[HSE06+D3(BJ)] O vacancy near the interface of amorphous HfO2 on single-layer WS2, z = 6.1 Å into a-HfO2 (z = 0 at interface 2), bonding neighbors: 3 Hf (remark: one site in one model; one charge is only metastable; this method missed its lab check): (+1/0) charge transition level above the VBM of monolayer WS2 = 2.63 eV, depth of the (+1/0) trap level below the conduction band edge of monolayer WS2 = -0.56 eV, trap energy ET − EV for the +1/0 transition, with respect to the a-HfO2 valence band = 3.93 eV, trap level (+1/0) below EC of a-HfO2 = 1.62 eV